First-principles data

Task: estimate the r²SCAN result for trigonal Tb<sub>5</sub>Ge<sub>3</sub>C (P-31m) (spin polarisation off).
Answer: density 8.09 g/cm³ and DOS at E<sub>F</sub> 0.536 per eV per atom